Compound, Symmetry, Case, Theory, Remark, Result
OH-terminated amorphous SiO₂ (4.1 OH nm⁻²), -, "reaction CHO2* + H2 → HCOOH + H* at a full inhibitor layer of HCOOH (bound by HCOOH + OH* → CHO2* + H2O; 4.1 per nm²), 10 Pa gas pressure, 1.45 nm² cell", transition-state theory on r2SCAN+rVV10, this method missed its lab check on layers' densities and losses; one patch of a glass that a learned potential made; the slab has a lower form, log10 of the rate coefficient for desorption of the gaseous product in s⁻¹ at 250 °C 11.9; log10 of the reaction probability per surface collision at 250 °C -13.8
bare amorphous InGaZnO₄ substrate, -, "Cl atom (bonded to Zn, and to Zn of the surface) of intact adsorbed ZnCl2, at a coverage of 0.86/nm²", r2SCAN+rVV10, "one small patch, and a learned potential made the glass", bond distance R(Cl–Zn) 2.24 Å; length of the Cl-Zn bond to the substrate 2.33 Å; perpendicular height above the outermost heavy atom of the adsorbate-free substrate 0.7 Å
(2×1)-reconstructed silicon (100) surface with one hydrogen atom bonded to each dimer atom, -, "one impact of a neutral 50 eV Ar atom, incident along the normal, on a line that passes 1.92 Å from Si 1.2 Å below the top and 0.14 Å from Si 2.5 Å below the top, slab at 0 K, at the moment of the greatest force on the projectile", r2SCAN+rVV10 on r2SCAN geometries, "not checked against measurements; one trajectory, not a mean", potential energy with respect to the substrate at rest and the projectile at infinite separation 24.25 eV
amorphous HfO₂ with a surface OH density of 6.7 nm⁻², -, "surface O atom (bonded to 2 Hf, and to C of the adsorbate; accepting an H bond from O; 1.8 Å below the adsorbate-free surface's top heavy atom) beside intact adsorbed hexafluoroacetylacetone (enol), at a coverage of 0.84/nm²", r2SCAN on r2SCAN+rVV10 geometries, "one small patch, and a learned potential made the glass; at best metastable, as a reacted form is lower; a bond of the surface opens", "ground-state Bader charge of O -1.26 e; net Bader charge of the core-ionized oxygen atom, core-hole charge included -0.75 e"
HI on Cl/Ru(0001) at an Cl precoverage of 7.9 atoms/nm², -, slab area 1.02 × 10⁻¹⁴ cm² per cell, rev-vdW-DF2, an adsorbed state may be short-lived, I–H bond length in the adsorbate 1.63 Å
cubic AuGa₂, "Fm3̄m, No. 225", "monocrystalline with (110) top facet, current flow along [11̄0], zero surface specularity", r2SCAN + a Boltzmann size-effect model, not checked against measurements; its bulk resistivity comes from a calculation that missed its lab check, "ρ(295 K) of a square wire, w = h = 5 nm 33.0 uOhm cm; ρ(295 K) of a square wire, w = h = 10 nm 21.2 uOhm cm; ρ(295 K) of a square wire, w = h = 20 nm 15.4 uOhm cm"
"Hf(NMe2)4 adsorbed on bare CoSi2(111), ending in a Si-Co-Si trilayer", -, molecularly adsorbed at 0.91 per nm², r2SCAN+rVV10, -, E_def(surface) 0.25 eV; adsorbate distortion energy 3.15 eV; interaction energy of the deformed adsorbate and surface -7.24 eV; nonlocal dispersion component of E_ads -1.25 eV
cubic Mo, "Im3̄m, No. 229", "interstitial O paired with Ti substituting for Mo, 108-site supercell, pair separation 3.53 Å, 2 common host neighbors, O coordinated by 6 Mo", PBEsol on rescaled r2SCAN geometries, not checked against measurements, binding energy Eb (positive values indicate an attractive interaction) 0.057 eV